Simulation summary

When R3m-phase InGaZnO4 doped on the Zn site at Nb/(Nb + Zn) = 11.1 at.% (1.4×10²¹ Nb atoms/cm³) (crystal with Ga and Zn in separate layers, periodic array of neutral dopants, at the undoped r2SCAN lattice, site symmetry m) is calculated with r²SCAN (remark: not checked against measurements), the magnetic moment per dopant is 1.82 μB.
We ran LAK + Boltzmann transport with a constant mean free path on ordered Mg0.75Cd0.25 (No. 194) (r2SCAN structure) (remark: not checked against measurements) and found that its transverse orbital magnetoresistance Δρ/ρ (averaged over three axes, with field times mean free path at 100 T nm) is 5.9 %, its transverse orbital magnetoresistance Δρ/ρ (averaged over three axes, with field times mean free path at 1000 T nm) is 110 %, its longitudinal orbital magnetoresistance Δρ/ρ (averaged over three axes, with field times mean free path at 100 T nm) is 3.0 % and its longitudinal orbital magnetoresistance Δρ/ρ (averaged over three axes, with field times mean free path at 1000 T nm) is 39 %.
We ran rev-vdW-DF2 on CH3 adsorbed on Mo(110) precovered with 1.7 PhEt per nm² (1.75 nm² cell, PhEt: ethylbenzene) (remark: the search may have missed a lower arrangement of the layer) and found that its shortest bond from adsorbate C to surface Mo is 2.29 Å and its longest C-H bond length within the adsorbate is 1.13 Å.
When tricarbonyl(trimethylenemethane)ruthenium adsorbed on AlN(0001) with θ(NH2) = 0.75 and θ(NH3) = 0.25 per top-layer Al atom (1.00 nm² cell, gas at 10 Pa) is calculated with transition-state theory on HSE06-D3(BJ)//r2SCAN+rVV10 (remark: not checked against measurements; the polar slab has an unscreened field), the log10 of the equilibrium fractional coverage by the intact molecule, ignoring reactions (250 °C) is -8.6.
We ran r²SCAN on an O atom (bonded to 1 In and 2 Ga at 1.84 to 2.23 Å) in amorphous In-Ga-Zn oxide (In:Ga:Zn = 4:2:3) (defect-free, quenched sample 4) (remark: such values missed their lab check; a learned potential made the glass; the sign means little, as η is near 1) and found that its quadrupole coupling C_Q of ¹⁷O is 5.26 MHz and its field-gradient asymmetry η is 0.99.
We ran r2SCAN+rVV10 on the etch step *WOF2 + *F → WOF3(g) (the W is an adatom, and takes F from the terrace) on W(110) with its terrace covered by 8.0 F per nm² (1.13 nm² cell) (remark: not checked against measurements) and found that its reaction energy (to the adsorbed products, before desorption) is -0.05 eV.
When beta-Ga2O3 (C2/m) containing 1.6×10²¹ cerium atoms per cubic centimeter in place of 4.17% of its gallium atoms (periodic array of neutral dopants, site beside 6 O, at the undoped r2SCAN lattice, site symmetry m, no spin-orbit coupling) is calculated with TASK on r2SCAN geometries (remark: not checked against measurements; dopant states pin the Fermi level, so the carrier count is an estimate), the Fermi level above the conduction band edge is 0.324 eV.
When one Fe atom on free-standing monolayer h-BN with a six-atom hole (one ring) whose 6 rim atoms each carry one H is calculated with r2SCAN+rVV10 (remark: not checked against measurements; a lower path may be missing; assumes that the spin changes freely), the barrier to pass through the sheet from where it lands is 0.98 eV.
We ran r²SCAN on an O atom (bonded to 2 Ga and 1 Zn; 3.72 Å from the defect) at interstitial H (charge -1; as a hydroxyl; nearest metals Ga at 2.5 Å, In at 2.6 Å, Zn at 2.8 Å, Zn at 2.9 Å and In at 3.1 Å) in amorphous InGaZnO4 (remark: not checked against measurements; a learned potential made the glass; it may ionize in a larger cell; metals trap two of the electrons, and in HSE06 such forms are almost never as stable as charge +1; without the cell's charged background, about 0.2 eV higher per unit of positive charge; with the core hole its sign may differ) and found that its initial-state O 1s binding-energy shift (relative to its element's mean in the defect-free film) is 0.02 eV and its initial-state O 1s binding-energy shift (relative to the same atom without the defect) is -0.02 eV.
We ran r2SCAN on PBEsol geometries on C atoms randomly occupying interstitial sites in ruthenium metal (Ru) (No. 194) (12.0 per 100 lattice sites) and found that its density of states at the Fermi level is 0.85 states/(eV atom).
We ran HISS on Mg at a substitutional site (Mg_Si) in diamond cubic silicon (No. 227) (net spin 3 μB at charge +1 and 2 μB at charge 0) (remark: the spin is unsure; from an extrapolated curve; such barriers missed their lab check, and real ones can be far lower) and found that its classical capture barrier from the configuration-coordinate curves (electron capture at charge +1) is 1.02 eV.
When the Si self-interstitial (Si_i) in zirconium monosilicide (ZrSi) (No. 63) (in an open site, not as a dumbbell, lowest such form found) is calculated with r2SCAN + dilute-defect thermodynamics with r2SCAN vibrations (remark: not checked against measurements), the log10 of the equilibrium concentration per lattice site at 400 °C (stoichiometric crystal) is -32.6, the log10 of the equilibrium concentration per lattice site at 400 °C (0.2 at.% excess Si) is -22.7 and the log10 of the equilibrium concentration per lattice site at 400 °C (0.2 at.% excess Zr) is -46.7.
When the vapor-phase elimination of atomic H from SnHBr3 to give SnBr3 is calculated with PBE0-D3(BJ)//ωB97X-D3(BJ) (remark: not checked against measurements), the bond dissociation energy at 0 K is 2.66 eV.
When interstitial H in HfSiO4 (I41/amd) (net spin 0 μB at charge +1 and 1 μB at charge 0) is calculated with HISS (remark: one charge is never the lowest (negative U); the carrier changes its orbital on the way; one vibration describes it poorly; from an extrapolated curve; such barriers missed their lab check, and real ones can be far lower), the classical capture barrier from the configuration-coordinate curves (electron capture at charge +1) is 0.64 eV.
When La on Mo's site in a stack of amorphous Al2O3 between Mo(110) electrodes with 6.2 more O per nm² (in the electrode's outer plane at interface 1, at a site bonded to 6 Mo + 3 O, 8.9×10¹³ per cm²) is calculated with GGA-PBEsol (remark: one site in one model; not checked against measurements), the formation energy at the electrode's Fermi level (against double hcp La and bcc Mo) is -1.78 eV.
When a C-for-Al substitution neighboring a Hf-for-Al substitution (C_Al–Hf_Al) in alpha-aluminum oxide (No. 167) (charge +2, C3 symmetry, local vibrational mode: the highest of 2, 2-fold degenerate) is calculated with PBEsol at r2SCAN's lattice (remark: its lab check passed, but had no case like this), the harmonic wavenumber is 1395 cm-1.
When Rh self-diffusion along the Σ5 (001) twist grain boundary in fcc Rh is calculated with GGA-PBEsol (remark: the same calculation in r2SCAN missed its lab check; may depend on the cell's width), the migration barrier of the Rh self-interstitial (along [310]) is 0.50 eV and the migration barrier of the Rh self-interstitial (along [-130]) is 0.50 eV.
When praseodymium-doped HfO2 in the polar Pca2_1 phase, Pr on 6.25% of cation sites with compensating V_O on 1.56% of O sites (stress-free, one quasi-random Hf30Pr2O63 cell, single domain, axis 1 the long one and 3 along the polarization as counted from fluorite) is calculated with DFT-LDA (remark: not checked against measurements), the piezoelectric constant e33 is -1.57 C/m², the piezoelectric constant e31 is -1.22 C/m², the piezoelectric constant e32 is -1.42 C/m², the piezoelectric constant e15 is -0.17 C/m² and the piezoelectric constant e24 is 0.67 C/m².
When the gas-phase reaction Te(NH2)2 → Te(NH2) + NH2 is calculated with CCSD(T)//PBE0-D3(BJ) (remark: not checked against measurements), the bond dissociation enthalpy at 298 K is 230.8 kJ/mol.
When a Mg-for-Ti substitution (Mg_Ti) in antiferrodistortive STO (charge -2, atom: O with 1 Ti at 1.84 Å, 1 Mg at 2.03 Å and 4 Sr at 2.60 to 2.87 Å, 2.0 Å from the defect) is calculated with r2SCAN ΔSCF (remark: such values missed their lab check), the core-level O 1s binding-energy shift (relative to the same site in the perfect crystal) is -0.19 eV, the core-level O 1s binding-energy shift (relative to the mean over O's sites in the perfect crystal) is -0.20 eV, the initial-state part of the O 1s shift (relative to the same site in the perfect crystal) is -0.35 eV and the final-state (screening) part of the O 1s shift (relative to the same site in the perfect crystal) is 0.16 eV.
We ran ωB97M-V//ωB97X-D3(BJ) on the gas-phase dissociation AsOF3⁺ → AsF3⁺ + O (remark: not checked against measurements) and found that its dissociation energy at 0 K is 2.84 eV.
When the gas-phase dissociative ionization e⁻ + SiF3(NEt2) → SiF3 + NEt2⁺ (rearranged) + 2 e⁻ is calculated with ωB97M-V//ωB97X-D3(BJ) (remark: not checked against measurements), the thermochemical threshold energy at 0 K is 9.65 eV.
We ran DD-PBE0 on HSE06 geometries on a Hf-site vacancy (V_Hf) in ordered Hf0.5Zr0.5O2 (No. 7) (polar orthorhombic phase, Hf and Zr in alternate (001) planes, charge -1, spin 1/2, about C1 symmetry, nucleus: Zr with 7 O at 2.02 to 2.42 Å, 2.42 Å from the atom with the most spin) (remark: the state is in doubt; the isotropic part lacks core polarization) and found that its axial ⁹¹Zr hyperfine coupling b (A∥ = a + 2b) is -1.66 MHz.
When the sublimation 1/2 In2(dmap)2(Me)4(s) → InC7H18NO(g) (molecular crystal, space group P21/c, 4 formula units per primitive cell, an ordered model of a disordered crystal) is calculated with r2SCAN-D4//rev-vdW-DF2 (remark: the same calculation in rev-vdW-DF2 missed its lab check on differences between like compounds), the static sublimation energy (no vibrations) is 132.9 kJ/mol and the sublimation enthalpy at 298 K (estimated as the static energy minus 2RT) is 127.9 kJ/mol.
When H-adsorbed bixbyite-phase In2O3(111) (surface density 13.5 H nm⁻², no preadsorbed species) (1.78 nm² cell) is calculated with r2SCAN+rVV10 (remark: a rebuilt layer, which a real surface needn't reach; electrons probably enter the slab's conduction band, so it's sensitive to the cell and method), the shift of the vacuum level from the unmodified surface (against the potential deep in the slab) is -0.64 eV.
We ran r2SCAN-D4//ωB97X-D3(BJ) on e + MnO → Mn+ + O- + e (ion-pair production, gas phase) (remark: not checked against measurements) and found that its thermochemical threshold energy at 0 K is 10.29 eV.
We ran HISS on a Sr-for-Hf substitution (Sr_Hf) in monoclinic hafnia (net spin 2 μB at charge +2 and 1 μB at charge +1, in a metastable form at charge +2) (remark: the host itself traps this carrier about as well; this method missed its lab check) and found that its transition level above valence band (+2/+1) is 0.77 eV and its transition level below conduction band (+2/+1) is 5.81 eV.
When the W(NH2)⁺ + O + 2e⁻ channel in electron ionization of gaseous WO(NH2) is calculated with PBE0-D3(BJ)//ωB97X-D3(BJ) (remark: not checked against measurements), the thermochemical threshold energy at 0 K is 14.04 eV.
When Mo-site Ru in free-standing 2H-MoSe2 single layer is calculated with r2SCAN+rVV10 (remark: such values missed their lab check), the transition level above valence band (+2/+1) is -0.22 eV, the transition level below conduction band (+2/+1) is 1.79 eV, the transition level relative to the vacuum level (+2/+1) is -5.80 eV, the transition level above valence band (+1/0) is 0.60 eV, the transition level below conduction band (+1/0) is 0.97 eV and the transition level relative to the vacuum level (+1/0) is -4.98 eV.
We ran HSE06 on r2SCAN geometries on a Ga atom (neighbours O at 1.84, 1.85 and 1.87 Å; H at 1.55 Å; nearest metal Zn at 2.94 Å; 1.55 Å from the defect) at interstitial H (charge -1; as H on metal; nearest metals Ga at 1.5 Å, Zn at 1.7 Å, Ga at 2.9 Å, Ga at 3.3 Å and Ga at 3.4 Å) in a-InGaZnO (In:Ga:Zn = 1:4:1) (remark: such values missed their lab check; a learned potential made the glass; usually not the lowest form at this charge; the sign means little, as η is near 1) and found that its quadrupole coupling C_Q of ⁷¹Ga is 10.9 MHz and its field-gradient asymmetry η is 0.93.
We ran ωB97M-V//PBE0-D3(BJ) on gaseous [VEt4]2 (remark: spin-contaminated; a ground state's spin is unsure; a species has a lower, rearranged form) and found that its ground-state spin multiplicity is 1.
When lone Zn adatom on a suspended 1H-MoS2 sheet, one layer thick, where the three S columns around one ring are vacant is calculated with rev-vdW-DF2 on r2SCAN+rVV10 geometries (remark: not checked against measurements; leaving the opening costs more), the barrier to pass through the sheet from where it lands is 1.80 eV.